Calculated properties

Q: What does r2SCAN give for the recoil ejection of Br from the surface of a-InGaZnO4, initially bare, after adding HBr at 6.0 nm⁻² (kick along the outward normal to the Br atom, which has 1 Br-Zn bond to the surface and is outermost, 1.16 nm² cell at 0 K) (remark: a learned potential made the glass)?
A: The length of its Br-Zn bond to the surface (before the kick) is 2.30 Å, the Bader charge of the kicked Br (before the kick) is -0.56 e and the mean Bader charge of the Zn bonded to it (before the kick) is 1.06 e.

Q: What does r2SCAN on HSE06 geometries give for the Hf_Si-Ge_Si complex in α-quartz silica in P3_221, no. 154 (charge -1, spin 1/2, about C1 symmetry, nucleus: Si with 4 O at 1.59 to 1.63 Å, 3.08 Å from the atom with the most spin) (remark: a lower, rearranged state exists)?
A: The net spin on the atom (in its Voronoi cell) is 0.004 electrons.